Hf3NbRe3Os (space group P4mm), spin-orbit: if heavy by Eliashberg theory (on r²SCAN's linear response, with PBEsol's spin-orbit correction) → r2SCAN superconducting transition temperature from isotropic Eliashberg theory including any spin-orbit correction 0.0 K, anisotropic Eliashberg Tc with the r2SCAN functional (incl. SOC correction, if any) 0.0 K, electron-phonon mass enhancement parameter λ at the r2SCAN level, after any spin-orbit coupling correction 0.27, ω_log (r2SCAN, with any SOC correction) 17.2 meV, linear specific heat coefficient γel (r2SCAN, incl. any SOC correction) 12.29 mJ/(mol K²), λep⟨(ħω)²⟩ 95 meV²
monoclinic Al4SrO7 (space group C2/c, No. 15) by r²SCAN → theoretical density 3.25 g/cm3, E_hull (compound itself excluded from the hull) 13 meV/atom, cohesive energy 6.32 eV atom⁻¹ [measured: Al4SrO7 (β, orthorhombic, Cmme): density = 4.84 g/cm³ (single crystal, X-ray density, phase prepared at high pressure)]
rhombohedral In2MnCoO6 (space group R3, No. 146) by r²SCAN+U → maximum local magnetic moment 2.79 μ_B, Js 0.63 T, energy of the lowest non-ferromagnetic order relative to the ferromagnetic state 6.1 meV per magnetic atom
orthorhombic Be2GeSiN4 (space group Pmn2_1, No. 31), temperature: 300, grain: 20, mass of: Si, mass: 72.6 by Boltzmann equation in r²SCAN, with Si's mass set to 72.6 → share of κ_lat due to interband phonon tunnelling at 300 K (r2SCAN, Boltzmann equation, mass substitution on one element) 0.18 %, r2SCAN BTE 4ph share of heat-carrying phonon scattering at T = 300 K with mass substitution on one element 1.2 %, phonon MFP at 50% κL accumulation at 300 K from the r2SCAN BTE with the atomic mass of one element modified 223.2 nm, BTE-calculated LTC along the a axis at 300 K using r2SCAN with one element assigned a different mass 122.13 W m-1 K-1, κL along b at 300 K (r2SCAN, phonon BTE, modified mass for one element) 69.21 W m-1 K-1, c-axis lattice thermal conductivity at 300 K from the Boltzmann transport equation in r2SCAN with the atomic mass of one element altered 78.14 W m-1 K-1
Ti4Ru7As6 (space group Im-3m) by r²SCAN → G-modulus 84 GPa, elastic modulus (E) 222 GPa
monoclinic MgAgF5 (space group C2/c, No. 15), anion: F by r²SCAN → ΔE_rxn for hydrolytic decomposition yielding HF -2.67 eV per H₂O
orthorhombic Sn3Ge5Si2O20 (space group Cmm2, No. 35) by HSE → calculated energy gap 3.62 eV
sillenite-type Bi12GeO20 by r²SCAN with independent particles and HSE06's gap, at 589 nm → birefringence at 589 nm (if below the direct band gap) 0.000, sub-direct-gap refractive index n(589 nm) 2.39
tetragonal Mg5Si3 (space group I4/mcm, No. 140) by GGA-PBEsol → mean atomic volume 19.2 Å3/atom
orthorhombic AlHgSbTe (space group Pmm2, No. 25) by HSE06 with spin-orbit coupling → direct–fundamental bandgap difference ΔEg in HSE06 with SOC 0.00 eV
rhombohedral NF3 (space group R3m, No. 160) by the Bethe-Salpeter equation for an X-ray absorption spectrum (on r²SCAN's bands) → σ_abs at the first F K-edge XAS peak (BSE) 4.80 Mb
rhombohedral GeAs2Se4 (space group R-3m, No. 166) by r²SCAN+rVV10 → B0 44 GPa
orthorhombic Al2CdTe4 (space group Pmm2, No. 25) by r²SCAN+rVV10 → theoretical density 4.95 g/cm3, E_hull (compound itself excluded from the hull) 59 meV/atom, cohesive energy 3.19 eV atom⁻¹ [measured: Al2CdTe4 (defect chalcopyrite (uncertain), I-4): density = 5.1 g/cm³]
trigonal LuNaF4 (space group P-3, No. 147) by r²SCAN → net magnetic moment μ 0.00 μ_B/atom
orthorhombic AlLaO3 (space group Imma, No. 74), temperature: 600 by r²SCAN → r2SCAN-BTE phonon thermal conductivity at 600 K, maximised over all directions 6.02 W m-1 K-1, κL (avg., isotopically pure, 600 K, r2SCAN-BTE) 5.76 W m-1 K-1, four-phonon contribution to the total scattering rate of heat-carrying phonons at 600 K (BTE, r2SCAN) 16.1 %, phonon mean free path at 50% cumulative lattice thermal conductivity at 600 K (BTE, r2SCAN) 1.8 nm, r2SCAN phonon thermal conductivity in the a direction at 600 K from Boltzmann transport theory 6.02 W m-1 K-1, lattice thermal cond. κ_latt ∥ b (T = 600 K, r2SCAN, Boltzmann eq.) 5.37 W m-1 K-1
rhombohedral Al3ZnMnSb3Te2 (space group R3m, No. 160) by r²SCAN+rVV10 → theoretical density 4.65 g/cm3, E_hull (compound itself excluded from the hull) 22 meV/atom, cohesive energy 3.32 eV atom⁻¹
orthorhombic GaCu3Se4 (space group Pmn2_1, No. 31), start: r²SCAN by G0W0@r²SCAN → G0W0 quasiparticle lifetime of electrons 2 eV above the Fermi level 23.8 fs, electron IMFP at 2 eV (G0W0) 5.0 nm, G0W0 hole lifetime at 2 eV 1.4 fs, hole λ_inel (2 eV, G₀W₀) 0.1 nm, electron IMFP at 5 eV (G0W0) 1.1 nm
rhombohedral LuBr3 (space group R-3c, No. 167) by HSE → calculated energy gap 5.02 eV
rhombohedral In3Se4 (space group R-3m, No. 166), start: r²SCAN by G0W0@r²SCAN → G0W0 quasiparticle lifetime of electrons 2 eV above the Fermi level 4.4 fs, electron IMFP at 2 eV (G0W0) 1.8 nm, G0W0 hole lifetime at 2 eV 13.3 fs, hole λ_inel (2 eV, G₀W₀) 5.4 nm, electron IMFP at 5 eV (G0W0) 1.2 nm
orthorhombic FeSbO4 (space group Cmmm, No. 65), temperature: 300, grain: 20 by Boltzmann equation in r²SCAN+U → mean phonon Γ/ω at 300 K (r2SCAN+U BTE) 0.98 %, proportion of κ_lat due to intermode phonon tunnelling at 300 K (Boltzmann transport, r²SCAN+U) 0.78 %
ZnSi3SbAs (space group P-3m1) by r²SCAN+rVV10 → net magnetic moment μ 0.00 μ_B/atom
tetragonal SnBe2SiP4 (space group I-4, No. 82) by Boltzmann equation in r²SCAN → wave-like tunneling fraction of the lattice thermal conductivity at 300 K from the Boltzmann transport equation with r2SCAN 0.19 %, max/min LTC anisotropy at 300 K (DFT-r2SCAN + BTE) 1.25, smallest principal value of the lattice thermal conductivity tensor at 300 K from the Boltzmann transport equation with r²SCAN 36.77 W m-1 K-1, average frequency-normalised phonon linewidth at 300 K (Boltzmann transport, r2SCAN) 0.31 %, lattice thermal conductivity (κxx + κyy + κzz)/3 at 300 K (r2SCAN, BTE) 43.01 W m-1 K-1, mean phonon thermal conductivity κph at 300 K and 20 nm grain size calculated with the r2SCAN functional 5.3 W m-1 K-1
KTl6In7S14 (space group R-3), temperature: 600, bands: hse06, carriers: electrons, doping: 19 by AMSET without the carriers' screening of phonons (r²SCAN's bands fitted to HSE06's, with spin-orbit coupling) → μe (AMSET, 600 K) 19 cm²/(V s), AMSET electron mobility along the second-best axis at 600 K 16 cm²/(V s), ratio of POP to total scattering rate for electrons in the pristine crystal at T = 600 K 97 %, inverse electron lifetime due to polar phonons in the impurity-free crystal at 600 K 229.9 per ps, μe (n = 10¹⁹ cm⁻³, 600 K, AMSET) 18 cm²/(V s), electrical conductivity at an electron concentration of 10¹⁹ cm⁻³ and 600 K (AMSET) 30 S/cm
hexagonal Mo4Cs2O13 (space group P6_3, No. 173) by r²SCAN+U → G-modulus 15 GPa, elastic modulus (E) 38 GPa
rhombohedral Si2O7 (space group R-3m, No. 166) by r²SCAN → ΔHf -1.38 eV atom⁻¹
Sc2Ga3HO6F (space group P2/m) by r²SCAN → ΔHf -2.58 eV atom⁻¹
cubic WK12O6 (space group Im-3m, No. 229) by r²SCAN → ΔHf -1.24 eV atom⁻¹
Zr8N7 (space group P4/mmm) by r²SCAN with the coupling to phonons → r2SCAN Sommerfeld coefficient 20.83 mJ/(mol K²)
tetragonal ordered Cd0.5Zn0.5Te (space group P-4m2, No. 115) by G0W0 with spin-orbit coupling → calculated energy gap 1.80 eV
monoclinic Al2Ca3SrGe2O12 (space group Pm, No. 6), (11-1)-oriented surface by r²SCAN+rVV10 → surface energy σ 1.26 J m-2
tetragonal Zr2HfGeO8 (space group I-42m, No. 121) by r²SCAN → net magnetic moment μ 0.00 μ_B/atom
tetragonal SnLi3Ge2 (space group I4_1/a, No. 88), (110)-oriented surface by r²SCAN+rVV10 → work function φ 3.82 eV